DFT results

adsorbed Ta(CH3OH)(CH3O)N on ε-TaN(10-11) (N termination) by rev-vdW-DF2 => shortest bond from adsorbate Ta to surface N 2.23 Å, shortest bond from adsorbate Ta to surface Ta 2.71 Å, shortest bond from adsorbate O to surface Ta 2.14 Å, shortest bond from adsorbate N to surface Ta 2.06 Å, longest Ta-O bond length within the adsorbate 2.14 Å, longest C-O bond length within the adsorbate 1.46 Å